Computed values

When an O atom (bonded to 2 In and 1 Zn; 3.08 Å from the defect) at an O vacancy (charge +2; the missing O was bonded to 1 In, 1 Ga and 1 Zn; nearest metals Ga at 2.2 Å, In at 2.5 Å, Zn at 2.6 Å, In at 3.1 Å and Ga at 3.5 Å) in amorphous In-Ga-Zn oxide (In:Ga:Zn = 3:2:1) is calculated with HSE06 on r²SCAN geometries (remark: such values missed their lab check; a learned potential made the glass), the electric quadrupole coupling constant C_Q of the O-17 nucleus is 4.02 MHz. We ran ωB97M-V/SMD//B3LYP-D4 on the reaction in which Br₂ in water oxidizes the zinc–tellurium bond of the ZnTe model cluster Zn(OH)(H₂O)₂-TeH (3 further explicit waters, etchant at 1 mol/L, multistep oxidation) (remark: this method missed its lab check; includes the metal's uptake of water; the metal may hold too few waters) and found that its Gibbs free energy of the reactant complex relative to the separated reactants at 25 °C is 11.6 kJ/mol, its relative Gibbs energy of TS1 (Te-Br formation, 25 °C, separated reactants taken as zero) is 15.1 kJ/mol, its relative free energy of intermediate 1 from the separated reactants, bond intact and no new group except water on the metal, 25 °C is -79.8 kJ/mol, its relative Gibbs free energy of intermediate 2 vs. separated reactants, target bond still intact, no new ligand other than water on the metal after oxidant cleavage, at 25 °C is -114.5 kJ/mol and its Gibbs energy of the third intermediate relative to the separated reactants (with the bond whole and no new group other than water on the metal after the oxidant has split, 25 °C) is -159.2 kJ/mol.